Calculated properties

| Formula | Space group | Case | Theory | Density of states within about 0.2 eV of the Fermi level [states/eV per atom] |
|---|---|---|---|---|
| Rh$_4$AuCd$_3$ | P4/mmm, tetragonal | fixed Rh$_4$AuIn$_3$ cell | DFT-PBEsol | 1.293 |
| Ti$_2$TaS$_2$Se$_4$ | P3m1, trigonal | - | HSE06+D3(BJ) | 0.200 |